First-principles data

Formula	Space group	System	Method	Lowest zone-center optical phonon frequency (negative if imaginary) [1/cm]
L10 AuCu	P4/mmm	-1% strain applied along the [110] axis	r2SCAN	137.6